Task: estimate the r2SCAN+rVV10 result for one H2O molecule in non-crystalline GeO2 (at the bottleneck of one simulation cell, centered 2.01 Å from the nearest atom of the unperturbed glass, shortest guest–host contact H···O 1.93 Å) (remark: a learned potential made the glass; one of the path's saddles is unconfirmed, so the barrier may be too low; a lower path may be missing).
Answer: length of the hop over the barrier 0.8 Å, largest net move of an atom of the glass in the hop over the barrier 0.3 Å, barrier of that single hop from its shallower side (at coarser settings) 0.07 eV and barrier of that single hop from its deeper side (at coarser settings) 0.18 eV

Q: What does r2SCAN+rVV10 give for one Kr atom in non-crystalline GeSe2 (at the bottleneck of one simulation cell, centered 2.23 Å from the nearest atom of the unperturbed glass, shortest guest–host contact Kr···Se 3.14 Å) (remark: a learned potential made the glass)?
A: The length of the hop over the barrier is 3.3 Å, the largest net move of an atom of the glass in the hop over the barrier is 1.5 Å, the barrier of that single hop from its shallower side (at coarser settings) is 0.11 eV and the barrier of that single hop from its deeper side (at coarser settings) is 0.47 eV.

Q: What does r2SCAN+rVV10 give for one triplet O2 molecule in amorphous Hf2Si2O5N2 (at one cell's bottleneck, in a ring of 6 Si, 4 N and 2 O atoms, centred 2.14 Å from the nearest atom of the undisturbed glass, closest contact O to O 2.30 Å) (remark: a learned potential made the glass; the search can miss sites where the gas takes an electron or reacts; for the intact gas, which may also react with the glass)?
A: The length of the hop over the barrier is 3.7 Å, the largest net move of an atom of the glass in the hop over the barrier is 0.5 Å, the barrier of that single hop from its shallower side (at coarser settings) is 0.64 eV and the barrier of that single hop from its deeper side (at coarser settings) is 1.04 eV.

Q: What does r2SCAN+rVV10 give for one N2 molecule in non-crystalline WO3 (at the bottleneck of one simulation cell, centered 3.27 Å from the nearest atom of the unperturbed glass, shortest guest–host contact N···O 3.15 Å) (remark: a learned potential made the glass; its cells are open ones, with large voids; the gas only turns or shifts at the saddle; a lower path may be missing; the top is approximate, as no saddle converged)?
A: The length of the hop over the barrier is 0.2 Å, the largest net move of an atom of the glass in the hop over the barrier is 0.0 Å, the barrier of that single hop from its shallower side (at coarser settings) is 0.05 eV and the barrier of that single hop from its deeper side (at coarser settings) is 0.05 eV.

Task: estimate the r2SCAN+rVV10 result for one HF molecule in amorphous SiOₓ with x = 1.75 (modelled as Si40O70) (at one cell's bottleneck, in a ring of 10 Si and 9 O atoms, centred 1.97 Å from the nearest atom of the undisturbed glass, closest contact H to O 1.49 Å) (remark: the glass is a bond-switching model).
Answer: length of the hop over the barrier 4.6 Å, largest net move of an atom of the glass in the hop over the barrier 0.1 Å, barrier of that single hop from its shallower side (at coarser settings) 0.46 eV and barrier of that single hop from its deeper side (at coarser settings) 0.48 eV

Q: What does r2SCAN+rVV10 give for one Ar atom in non-crystalline Zr2Al2O7 (at one cell's bottleneck, in a ring of 2 Al, 3 Zr and 5 O atoms, centred 1.29 Å from the nearest atom of the undisturbed glass, closest contact Ar to O 2.43 Å) (remark: a learned potential made the glass; bonds of the glass change; a lower path may be missing)?
A: The length of the hop over the barrier is 5.2 Å, the largest net move of an atom of the glass in the hop over the barrier is 1.2 Å, the barrier of that single hop from its shallower side (at coarser settings) is 2.45 eV and the barrier of that single hop from its deeper side (at coarser settings) is 2.78 eV.

Q: What does r2SCAN+rVV10 give for one triplet O2 molecule in amorphous Ga2O3 (at one cell's bottleneck, centred 2 Å from the nearest atom of the undisturbed glass, closest contact O to Ga 2.14 Å) (remark: a learned potential made the glass; bonds of the glass change; the search can miss sites where the gas takes an electron or reacts; the gas only turns or shifts at the saddle; a lower path may be missing)?
A: The length of the hop over the barrier is 0.3 Å, the largest net move of an atom of the glass in the hop over the barrier is 1.5 Å, the barrier of that single hop from its shallower side (at coarser settings) is 0.05 eV and the barrier of that single hop from its deeper side (at coarser settings) is 1.71 eV.

Q: What does r2SCAN+rVV10 give for one Ar atom in Si32P4O74 model of phosphosilicate glass with one phosphorus atom per eight silicon atoms (at one cell's bottleneck, in a ring of 9 Si, 1 P and 10 O atoms, centred 1.56 Å from the nearest atom of the undisturbed glass, closest contact Ar to O 2.63 Å) (remark: the glass is a bond-switching model)?
A: The length of the hop over the barrier is 3.8 Å, the largest net move of an atom of the glass in the hop over the barrier is 1.6 Å, the barrier of that single hop from its shallower side (at coarser settings) is 0.70 eV and the barrier of that single hop from its deeper side (at coarser settings) is 1.23 eV.

Q: What does r2SCAN+rVV10 give for one H2 molecule in non-crystalline GeSe (at one cell's bottleneck, in a ring of 9 Ge and 4 Se atoms, centred 1.87 Å from the nearest atom of the undisturbed glass, closest contact H to Se 2.27 Å) (remark: a learned potential made the glass)?
A: The length of the hop over the barrier is 3.9 Å, the largest net move of an atom of the glass in the hop over the barrier is 0.6 Å, the barrier of that single hop from its shallower side (at coarser settings) is 0.16 eV and the barrier of that single hop from its deeper side (at coarser settings) is 0.47 eV.